Simulation summary

Task: estimate the DFT-r2SCAN result for P in Si(001) under −2% strain exposed to Br at Δμ_Br = 0 eV.
Answer: clearing chemical potential -1.04 eV, mean value of the surface stress 0.00437 N/m and distance to the nearest phase boundary 1 eV

Task: estimate the VASP (PBE) result for Si incorporated in Ge(001) under Cl exposure with Δμ(Cl) = −0.05 eV.
Answer: clearing chemical potential -0.716 eV, mean value of the surface stress -0.123 N/m, distance to the nearest phase boundary 0.60 eV and ΔE_seg -0.320 eV

Task: estimate the DFT-r2SCAN result for Sn in Ge(001) under −2.6% strain exposed to Cl at Δμ_Cl = −0.2 eV.
Answer: clearing chemical potential -0.809 eV, mean value of the surface stress 0.110 N/m, distance to the nearest phase boundary 0.57 eV and ΔE_seg -0.338 eV